Simulation summary

| crystal | system | method | remark | result |
|---|---|---|---|---|
| a-In-Ga-O (cation ratio In:Ga = 1:5) | Ga atom (bonded to 6 O; to 5 O without the defect; 2.62 Å from the defect) at an O vacancy holding two H (charge +2; as one H on metal and a hydroxyl; the missing O was bonded to 1 In and 2 Ga; nearest metals Ga at 1.8 Å, Ga at 1.9 Å, In at 2.5 Å, Ga at 3.2 Å and Ga at 3.6 Å) | LAK on r²SCAN geometries | such values missed their lab check; a learned potential made the glass | ⁷¹Ga quadrupolar coupling constant C_Q 14.5 MHz |
| rutile TiO2 with 1 Y for Ti and 1 Cl for O in 16 formula units | lowest arrangement found, stress-free, space group Cm, the ideal rutile cell's axes a ≤ b, single domain at 0 K and fixed strain | PBEsol | the same calculation in r2SCAN+rVV10 missed its lab check; the rutile cell can't hold a distortion that may lower it; a very soft mode makes the permittivity uncertain along one axis; the cell is polar, so this may be a frozen ferroelectric's response; undoped rutile TiO2 comes out much too soft | average total (electronic + ionic) dielectric constant 159; total (electronic + ionic) dielectric constant along a 171; static relative permittivity along the b axis 171; zero-frequency relative permittivity for E ∥ c 135 |
| non-crystalline In–Ga–Zn oxide with [In]:[Ga]:[Zn] = 3:1:1 | O atom (neighbours Ga at 1.85 Å (which has 5 O), Ga at 1.95 Å (6 O), In at 2.16 Å (5 O)), melt-quench model no. 8, without defects, 1 eV smearing, energy calibration from the experimental ZnO peak position | r²SCAN with half a core hole | such values missed their lab check; a learned potential made the glass | oxygen K-edge XAS onset (0.25 Mb cross-section threshold) 531.98 eV; intensity-weighted mean energy of the O K-edge absorption (528–548 eV) 538.98 eV; energy of the 1st of 4 peaks in the oxygen K-edge X-ray absorption spectrum 534.4 eV; energy of the 2nd of 4 peaks in the O K-edge XANES 537.0 eV; O K-edge XAS peak energy E$_{peak}$ (3rd of 4) 539.4 eV; O K-edge XANES peak energy (peak 4 of 4) 541.6 eV |
| a-In-Ga-O (cation ratio In:Ga = 1:1) | O atom (bonded to 2 In and 2 Ga; 3.80 Å from the defect) at interstitial H (charge +1; as a hydroxyl; nearest metals Ga at 2.5 Å, In at 2.7 Å, In at 2.7 Å, Ga at 2.8 Å and In at 3.1 Å) | r²SCAN | not checked against measurements; a learned potential made the glass; without the cell's charged background, about 0.2 eV higher per unit of positive charge; with the core hole its sign may differ | initial-state contribution to the O 1s binding energy shift from the average over O atoms in the defect-free film 0.80 eV; initial-state O 1s core-level binding energy shift relative to the same atom in the defect-free structure 0.01 eV |